Simulation summary

tetragonal GaIr2Ti in I4/mmm, #139 by r²SCAN => bulk modulus 253 GPa
Chevrel-phase Mo6NdS8 by r²SCAN => permittivity at 633 nm (ε1) 19, permittivity at 633 nm (ε2) 12